Simulation summary

formula; space group; case; method; remark; result
a-InZnO (In:Zn = 1:5); -; "O atom (bonded to 1 In and 3 Zn; 2.65 Å from the defect) at an O vacancy holding one H (charge -1; as H on metal; the missing O was bonded to 1 In and 3 Zn; nearest metals Zn at 1.8 Å, Zn at 2.0 Å, Zn at 2.2 Å, In at 2.7 Å and Zn at 3.0 Å)"; r2SCAN meta-GGA; "not checked against measurements; a learned potential made the glass; it may ionize in a larger cell; metals trap two of the electrons, and in HSE06 such forms are almost never as stable as charge +1; includes a lasting rearrangement of the glass; without the cell's charged background, about 0.2 eV higher per unit of positive charge; with the core hole its sign may differ"; "initial-state chemical shift of the O 1s binding energy from its mean in the defect-free film 0.17 eV; initial-state O 1s core-level binding energy shift relative to the same atom in the defect-free structure 0.12 eV"
a-InGaZnO (In:Ga:Zn = 1:3:2); -; "O atom (bonded to 2 In and 2 Zn; 2.68 Å from the defect) at interstitial H (charge +1; as a hydroxyl; nearest metals Zn at 2.5 Å, Zn at 2.5 Å, In at 2.6 Å, In at 2.7 Å and In at 2.8 Å)"; r2SCAN meta-GGA; "not checked against measurements; a learned potential made the glass; without the cell's charged background, about 0.2 eV higher per unit of positive charge; with the core hole its sign may differ"; "initial-state chemical shift of the O 1s binding energy from its mean in the defect-free film -0.01 eV; initial-state O 1s core-level binding energy shift relative to the same atom in the defect-free structure 0.18 eV"
non-crystalline Ga2O3; -; O atom (bonded to 2 Ga at 1.84 to 1.90 Å), defect-free, quenched sample 5; LAK on r2SCAN geometries; "such values missed their lab check; a learned potential made the glass; the sign means little, as η is near 1"; nuclear quadrupole coupling constant C_Q of ¹⁷O 4.87 MHz
ordered Hf0.5Zr0.5O2; P-1; Li incorporated on the Hf sublattice, an ordered alloy; DD-RSH-CAM; -; "donor level (0/+1) above Ev 2.22 eV; donor ionization energy (0/+1) 4.31 eV; transition level (-3/0) above Ev 2.41 eV; transition level (-3/0) below Ec 4.12 eV"
clean 2×1-reconstructed Si(001) surface; -; band of the scissor of SiH2 bonded to C and Si (one mode per cell) at the reacting site after the step SiH3CH3(g) → SiH2CH3* + H* (at the two atoms of one dimer (bare Si and bare Si)), 2.4 nm² cell; rev-vdW-DF2; "not checked against measurements; the product may have lower forms"; out-of-plane IR intensity per cell 0.3 km/mol
m-hafnium oxide; -; Ba incorporated on the Hf sublattice next to S incorporated on the O sublattice, charge +2, on the O site with 3 Hf at 2.04 to 2.14 Å; r2SCAN meta-GGA; such values missed their lab check, which had only other elements; "initial-state Hf 4f core-level shift ΔEB with respect to the perfect crystal for the atom at 2.6 Å from the defect centre 0.62 eV; initial-state Hf 4f core-level shift ΔEB with respect to the perfect crystal for the atom at 3.3 Å from the defect centre 0.40 eV; initial-state Hf 4f core-level shift ΔEB with respect to the perfect crystal for the atom at 3.6 Å from the defect centre 0.32 eV; initial-state Hf 4f core-level shift ΔEB with respect to the perfect crystal for the atom at 3.7 Å from the defect centre 0.67 eV"
molybdenum monocarbide; P-6m2; Be diffusion via vacancies, on C's site, paired with a vacancy of C, rich limits set by the pure elements or spontaneous vacancies, ignoring other compounds; optB86b-vdW on r2SCAN geometries; "the same calculation in r2SCAN missed its lab check; diffusion in real samples may be far faster"; "activation energy of diffusion with equilibrium vacancies, Mo-rich 3.62 eV; activation energy of diffusion with equilibrium vacancies, C-rich 4.07 eV"
reaction Rh(MeCp)(chd)* → Rh(cyclo[CH2CHCHCHCHCH])(MeCp)* + H* on Rh(211) precovered with 7.3 CO per nm²; -; 1.78 nm² cell, chd: 1,3-cyclohexadiene; RPBE//rev-vdW-DF2; "the barrier may be too low, as DFT didn't follow the whole path; the reactant is unbound in this method, so this means little"; activation energy from the adsorbed reactant 0.81 eV
the reaction MoF5* + SiCl3* → MoF4* + SiCl3F* on Mo/Si-terminated tetragonal MoSi2(110); -; -; optB88-vdW//rev-vdW-DF2; the same calculation in rev-vdW-DF2 missed its lab check; activation energy relative to the separately adsorbed reactants 0.74 eV
a-InGaZnO (In:Ga:Zn = 1:1:2); -; "Ga atom (neighbours O at 1.84, 1.84, 1.88 and 1.90 Å; nearest metal In at 3.08 Å; 6.63 Å from the defect) at an O vacancy holding one H (charge 0; as H on metal; the missing O was bonded to 2 Ga and 1 Zn; nearest metals Ga at 1.5 Å, Zn at 2.0 Å, In at 3.0 Å, Zn at 3.2 Å and Zn at 3.3 Å)"; r2SCAN meta-GGA; "not checked against measurements; a learned potential made the glass; this method's Ga and In couplings were 30 to 70% too small in two measured radicals; the isotropic part lacks core polarization; this form is never the stable one in HSE06"; "isotropic hyperfine coupling a_iso of gallium-69 155 MHz; ⁶⁹Ga hyperfine tensor principal component with the smallest absolute value 151 MHz; principal ⁶⁹Ga hyperfine coupling constant of intermediate magnitude 151 MHz; gallium-69 principal hyperfine parameter A of largest magnitude 165 MHz"
CH3 on Al/Rh-terminated RhAl(110) with 5.9 preadsorbed Cl atoms/nm²; -; 1.01 nm² cell; r2SCAN+rVV10//rev-vdW-DF2; the same calculation in rev-vdW-DF2 missed its lab check on clean surfaces; "adsorption energy, with more negative values meaning stronger binding -1.39 eV; adsorption energy penalty vs. the clean surface (positive = weaker binding) 0.51 eV"
amorphous In-Ga-Zn oxide (In:Ga:Zn = 1:1:4); -; Zn atom (bonded to 4 O at 1.93 to 2.04 Å), defect-free, quenched sample 5; r2SCAN with semicore states; "such values missed their lab check; a learned potential made the glass"; ⁶⁷Zn quadrupole coupling constant (C_Q) 20.1 MHz
[TaO(C2H4NO2)(OH)4]2− in water; -; "distorted octahedral, singlet, ligand bound by 1 amine N; ligand, in any protonation state: glycinate"; B3LYP-D4/C-PCM with no outer waters; -; "Ta–N coordination bond length for the ligand's amine group 2.502 Å; tantalum–oxo bond distance 1.798 Å; shortest Ta–O(hydroxo) bond distance 1.989 Å; longest Ta–OH bond length 2.056 Å"
HCOOH* dissociation into HCO* and OH* on Mo(110) with 1.7 preadsorbed C6H6 per nm²; -; 1.75 nm² cell; harmonic transition-state theory on optB88-vdW//rev-vdW-DF2; the same calculation in rev-vdW-DF2 missed its lab check on clean surfaces' barriers; "base-10 logarithm of the forward reaction rate constant in s⁻¹ at 200 °C 12.5; base-10 logarithm of the forward reaction rate constant in s⁻¹ at 300 °C 12.7; base-10 logarithm of the forward reaction rate constant in s⁻¹ at 400 °C 12.8; log10 of the reverse rate constant in s⁻¹ at 300 °C, per site at unit coverages -0.5"
a-InGaZnO (In:Ga:Zn = 2:1:2); -; O atom (neighbours Zn at 2.01 Å (which has 4 O), Ga at 2.17 Å (5 O), In at 2.18 Å (6 O), In at 2.27 Å (6 O)), defect-free, quenched sample 5, 1 eV broadening, energy scale calibrated to ZnO's measured peak; r2SCAN with half a core hole; "such values missed their lab check; a learned potential made the glass"; "oxygen K-edge XAS onset (0.25 Mb cross-section threshold) 531.65 eV; O K-edge XAS centroid (528–548 eV) 538.19 eV; energy of the 1st of 3 peaks in the oxygen K-edge X-ray absorption spectrum 534.5 eV; energy of the 2nd of 3 maxima in the oxygen K-edge X-ray absorption spectrum 536.2 eV; E_peak (O K-edge absorption, peak 3 of 3) 538.8 eV"
bixbyite indium oxide; -; C incorporated on the O sublattice next to Mo incorporated on the In sublattice, charge +3, on the In site with 6 O at 2.18 Å; r2SCAN meta-GGA; such values missed their lab check; "O 1s BE(defective) − BE(pristine), initial state only, single atom, higher-valued of 2 kinds of site at 3.3 Å from the defect centre 1.28 eV; initial-state O 1s ΔBE referenced to the defect-free host (1 atom, distance to defect center 3.4 Å, algebraic minimum over 2 nonequivalent sites at that distance) 0.89 eV; O 1s BE(defective) − BE(pristine), initial state only, single atom, higher-valued of 2 kinds of site at 3.4 Å from the defect centre 1.06 eV; initial-state O 1s core-level shift ΔEB with respect to the perfect crystal for the atom at 3.5 Å from the defect centre 1.43 eV; initial-state O 1s core-level shift ΔEB with respect to the perfect crystal for the atom at 4.6 Å from the defect centre 1.32 eV"
HfH(NH)F(ads) → HfH(NH)(ads) + F(ads) on HfN(100) with mixed Hf/N termination; -; -; RPBE//rev-vdW-DF2; this method puts whole depositions too far uphill; ΔE_rxn (species adsorbed separately) 0.53 eV
short-circuited RuAl(110)/Hf0.5Zr0.5O2(001)/RuAl(110) capacitor with a ferroelectric Pca2_1 film; -; 8 cation planes thick, ordered alloy, CsCl-type RuAl strained to fit the film, abrupt single-domain model, polarization counted from cubic fluorite, with 1 O removed for each outermost cation at its top interface, polarized away from the top interface; LDA on r2SCAN+rVV10 geometries; the same calculation in HSE06 missed its lab check; "electron barrier height for polarization directed away from the interface 1.18 eV; EC − EF at the interface that the polarisation points towards 1.46 eV; EF − EV at the interface that the polarisation points away from 2.83 eV; p-type Schottky barrier with polarisation pointing towards the interface 2.56 eV"
ruthenium; P63/mmc; cleavage fracture along a (0001) sheet of H_i defects, 7.9 H per nm² or 1 per 2 primitive cells of the plane, neutral cell, cut between atomic planes 2.13 Å apart, with H on the relaxed surface after cleaving; r2SCAN meta-GGA; -; "q_Bader(H) -0.26 e; shortest hydrogen-ruthenium distance 1.87 Å; H height above the topmost host atom 1.05 Å"
wurtzite gallium nitride; -; Be incorporated on the Ga sublattice next to an interstitial F atom, in its lowest form at each charge; HSE06 hybrid DFT; "the pair may not be bound; not checked against measurements"; "lowest eigenvalue of the elastic dipole tensor in charge state -2, with the Fermi level at the VBM (positive for lattice expansion) -0.2 eV; intermediate principal value of the elastic dipole tensor (positive = expansive) for charge state -2, Fermi level at the VBM 1.9 eV; maximum eigenvalue of the elastic dipole tensor Pij for q = -2 and EF = E_VBM (positive = expansive) 19.6 eV"
hafnium; P63/mmc; Y diffusion via vacancies, on Hf's site, paired with a vacancy of Hf; r2SCAN meta-GGA; this method missed its lab check on differences between solutes; "activation energy of diffusion with equilibrium vacancies 3.41 eV; diffusion activation energy at constant vacancy concentration 0.89 eV"
polar Pca2_1 Hf0.5Zr0.5O2(001) slab between the Ti faces of two TiN(111) electrodes shorted together; -; 8 cation planes thick, ordered alloy, rock-salt TiN strained to fit the film, abrupt single-domain model, polarization counted from cubic fluorite, with V in place of all the outermost cations and 1/2 O added for each outermost cation at its top interface, polarized away from the top interface; r2SCAN+rVV10; "not checked against measurements; some inner layers became distorted"; "zero-field surface-normal polarization of the local structure at mid-thickness (cubic fluorite taken as P = 0) 33.4 μC cm⁻²; out-of-plane strain at the film center relative to bulk with the same in-plane lattice parameters 0.5 %"
zirconium nitride; Fm-3m; Pd incorporated on the N sublattice, rich limits set by the pure elements or spontaneous vacancies, ignoring other compounds; r2SCAN meta-GGA; not checked against measurements; "Pd impurity formation energy in the Zr-rich limit, referenced to bulk Pd 2.62 eV; Pd impurity formation energy in the N-rich limit, referenced to bulk Pd 4.84 eV"
Hf(NMe2)4 adsorbed on bare monoclinic ZrO2(001); -; coverage 0.93 per nm², intact; rev-vdW-DF2//r2SCAN+rVV10; "not checked against measurements; partly dissociated, with a bond stretched by over 18%; the clean slab may have lower forms"; Ead (negative values indicate attraction to the surface) -4.03 eV
palladium silicide; P-62m; carbon trapped by the silicon vacancy, the lowest of the inequivalent Si sites, C next to 6 Pd, including the vacancy's formation, C taken from diamond, removed Si referred to the pure element; PBEsol on rescaled r2SCAN geometries; not checked against measurements; solution energy E_sol excluding zero-point energy 4.54 eV
clean Ir(111); -; ordered monolayer of the alcohol C18H38O (R-OH → RO* + ½ H2, R = octadecyl), 4.49 molecules per nm², 2 per cell; rev-vdW-DF2; "this kind of calculation missed its lab check; such tilts were far too large"; tail tilt ⟨θ⟩ from the surface normal 40 °
OH-terminated anatase TiO2(001) with 4.7 terminal OH groups per nm²; -; "reaction O-H* + Si2Cl6 → O-Si(SiCl3)Cl2* + HCl (first ligand exchange; SiCl3 = trichlorosilyl), 1.28 nm² cell"; ωB97M-V//r2SCAN+rVV10; "r2SCAN+rVV10 missed its lab check on barriers; other bonds change too; the path ends above the lowest product, and the step's own rise may be far lower; the saddle may be that of another motion"; overall barrier height, largest energy difference between any state and a later, higher one, counting desorption 0.59 eV
a-InGaZnO (In:Ga:Zn = 2:1:3); -; "O atom (of a hydroxyl; neighbours In at 2.20 Å (which has 6 O), In at 2.20 Å (5 O), In at 2.48 Å (4 O); H at 0.967 Å; 0.97 Å from the defect) at interstitial H (charge -1; as a hydroxyl; nearest metals In at 2.5 Å, In at 2.5 Å, Zn at 2.9 Å, In at 2.9 Å and Zn at 3.0 Å)"; LAK ΔSCF on r2SCAN geometries; "a learned potential made the glass; metals trap two of the electrons, and in HSE06 such forms are almost never as stable as charge +1; includes a lasting rearrangement of the glass; without the cell's charged background, about 0.2 eV higher per unit of positive charge"; O 1s core-level shift (CLS) from the mean O binding energy in the pristine film 1.58 eV
hydroxylated hexagonal La2O3(0001), with 10.0 OH per nm²; -; "band of the O-H stretch of weakly hydrogen-bonded OH bonded to two La (mixed with the O-H stretch of OH bonded to three La; one mode per cell), 1.2 nm² cell"; rev-vdW-DF2; "such values missed their lab check in r2SCAN+rVV10; one of several forms of this termination"; harmonic wavenumber 3673 1/cm
4H-SiC(11-20) with an overlayer of SiO2; -; "Si atom (bonded to 4 O at 1.61 to 1.62 Å; 3.6 Å from the defect's centre; 3.3 Å into the amorphous SiO2 from the other interface) at interstitial C (charge 0; 4.7 Å into the amorphous SiO2 from the interface) in a stack"; HSE06 ΔSCF; "atoms' shifts narrowly missed their lab check; one small model of the interface; the frozen core made Si's shifts 12% too large in test molecules; includes this model's interface dipole"; Si 2p core-level shift (CLS) referenced to the average binding energy inside the 4H-SiC with the defect absent 2.48 eV
Cr3Si; Pm-3n; randomly placed Cr vacancies, 6.2 per 100 lattice sites, or 8% of the Cr sites, begun with parallel moments, atoms at rest, averaged over directions; LDA + Kubo-Greenwood on PBEsol geometries; from only one cell; "residual resistivity ρ_↑ of the spin channel parallel to the initial magnetic moments 210 uOhm cm; residual electrical resistivity of the down-spin subband alone (initial moments taken as spin up) 210 uOhm cm"
ordered Ga0.875Al0.125As; F-43m; Sb incorporated on the As sublattice, an ordered alloy, on the 16e site with 4 Ga neighbours at a mean 2.46 Å; r2SCAN with HSE06 band edges; -; only stable charge state q 0.00 e